DFT results

r2SCAN predicts that a (0001)-oriented Ti6Ta2Mo surface (P-3) (8.4 Å thick film) (remark: doubtful: it includes the strain energy of another functional's geometry) has a surface energy per unit area of 2.26 J m-2.
TM gives the (10-10) surface of Ra2SrPo3 (P-3m1) (17.4 Å film) an E_vac − E_CBM of 3.36 eV.
PBEsol gives a neutral arsenic antisite on the gallium site in ordered Ga0.25Al0.75As0.75Sb0.25 (Pmm2) (pure-element reservoirs, 32-atom supercell) an E_form of 1.87 eV.
r2SCAN predicts that a neutral missing zirconium atom (site 1 of 4) in Zr8C4O (P-4m2) (pure-element reservoirs, 26-atom supercell) has an E_form of 4.44 eV.
SCAN gives the neutral oxygen self-interstitial in Ba2LaTaO6 (R-3) (pure-element reservoirs, 30-atom supercell) (remark: doubtful: it includes the strain energy of another functional's geometry) an E_form of 0.58 eV.
PBEsol0 predicts that a neutral Se vacancy (site 1 of 2) in Cd2ZnS2Se (Cm) (24-atom cell) has a theoretical widest DOS gap near the Fermi level EF of 2.357 eV and a theoretical E_gap (HOMO-LUMO) of 2.357 eV.
HSE06 predicts that the (001) surface of CaAg4P2 (P42/mnm) (8.2 Å film) (remark: doubtful: it includes the strain energy of another functional's geometry) has a surface energy per unit area of 0.69 J m-2.
TM gives aluminum replacing magnesium in Mg3Zr4 (P6_3/m) (site fraction 1/12) (remark: doubtful: it includes the strain energy of another functional's geometry) an energy of substitution of -0.59 eV.
r2SCAN+D3(BJ) predicts that nitrogen replacing selenium (site 3 of 4) in 4H-niobium diselenide (site fraction 1/24) has a mean density of states in a window of roughly ±0.4 eV centred on EF of 0.694 states/eV per atom.
HSE06 predicts that the (111) surface of VCr (Fd-3m) (13.3 Å film) has a work function Φ of 4.04 eV.
r2SCAN+SOC predicts that TiIn3 (I4/mmm) has a ΔHf of -0.13 eV atom⁻¹.
optB88-vdW predicts that hafnium replacing tantalum in Ta2WMo2Si3 (C2/c) (site fraction 1/8) (remark: doubtful: it includes the strain energy of another functional's geometry) has an energy of substitution of -0.30 eV.
r2SCAN predicts that aluminum replacing germanium in Ni5CuGe2 (Pbam) (site fraction 1/8) has an energy of substitution of -0.97 eV.
r2SCAN+rVV10 predicts that molybdenum replacing cobalt in full-Heusler Co2MnGa (site fraction 1/16) (remark: doubtful) has a mean density of states in a window of roughly ±0.4 eV centred on EF of 0.798 states/eV per atom, a degree of spin polarisation around EF of -0.19 %, a total magnetic moment per cell of 33.92 Bohr magnetons and a maximum atom-resolved spin moment of 3.038 Bohr magnetons.
r2SCAN gives a sheet of Ti2Mo3S10 (Cm) (1L) an E_vac − E_CBM of 6.21 eV.
AM05 predicts that tantalum replacing zirconium in Zr2Ni2GeSb (Fdd2) (site fraction 1/8) (remark: doubtful: it includes the strain energy of another functional's geometry) has an energy of substitution of 2.03 eV.
r2SCAN predicts that a neutral tellurium antisite on the selenium site (next to 1 Mg and 3 Zn) in ordered Mg0.25Zn0.75Se0.75Te0.25 (P3m1) (pure-element reservoirs, 32-atom supercell) has an E_form of 0.63 eV.
MS-PBEl predicts that Li2TlAsSe2S2 (Fmm2) (remark: doubtful: it relaxed to a cell whose proportions differ from the given one's by over 8%) has a reciprocal of the direction-averaged inverse hole effective mass of 0.518 m0 and an enthalpy of mixing ΔH_mix from the I-42m end members Li2TlAsS4 and Li2TlAsSe4 of 4.036 meV atom⁻¹.
MS0 gives a (100)-oriented B2NP surface (Pmn2_1) (12.9 Å thick film) an E_vac − E_CBM of 3.68 eV.
r2SCAN gives a (010)-oriented strontium arsenide surface (Immm) (11.9 Å thick film) a VBM depth below vacuum of 3.10 eV.
HSE06 predicts that a (100)-oriented Co3Ga surface (I4/mmm) (7.2 Å thick film) has a work function Φ of 4.19 eV.
SOGGA11 predicts that the neutral hydrogen interstitial in MgZr9In2 (P4/mmm) (pure-element reservoirs, 24-atom supercell) (remark: doubtful: it includes the strain energy of another functional's geometry) has an E_form of -0.62 eV.
PBEsol predicts that Hf4CrN3 (P6_3/mmc) has an a-axis lattice constant of 3.152 Å and a cell length c of 24.37 Å.
PBEsol gives S substituting for N (site 2 of 4) in ScIn3N4 (R3m) (1 in 16) a theoretical widest DOS gap near the Fermi level EF of 0.350 eV and a theoretical E_gap (HOMO-LUMO) of 0.000 eV.
PBEsol predicts that La6BiSe5 (C2/m) has a min. optical phonon freq. at Γ (imag. as negative) of 61.64 cm^-1.
PBEsol gives a neutral missing strontium atom in SrCa2Ga2 (P4/mbm) (pure-element reservoirs, 30-atom supercell) (remark: doubtful) an E_form of 1.10 eV.
r2SCAN+D3(BJ)-ATM+SOC gives Pt substituting for Ag (site 6 of 6) in Ag2Cu (P3m1) (1 in 24) a mean density of states in a window of roughly ±0.4 eV centred on EF of 0.265 states/eV per atom.
PBEsol gives a (101)-oriented BaPbCl4 surface (P4/mmm) (16.3 Å thick film) a surface energy per unit area of 0.18 J m-2.
r2SCAN gives the (0001) surface of Ti3Nb2Al2 (R-3m) (6.7 Å film) a work function Φ of 3.14 eV.
r2SCAN gives a neutral Sc vacancy in YScCu (I4mm) (27-atom cell) a mean density of states in a window of roughly ±0.4 eV centred on EF of 1.007 states/eV per atom.
LDA predicts that Co11Pb4Si (Pm-3m) has a mean density of states in a window of roughly ±0.4 eV centred on EF of 1.357 states/eV per atom, a degree of spin polarisation around EF of -61.64 %, a C11 of 178.3 GPa, a C12 of 187.4 GPa, a C44 of 31.39 GPa and a largest normal-mode wavenumber at the simulation cell's Brillouin-zone center of 273.9 cm^-1.
r2SCAN predicts that cadmium replacing aluminum in MoSi2-type Au2Al (I4/mmm) (site fraction 1/16) has an energy of substitution of 0.73 eV.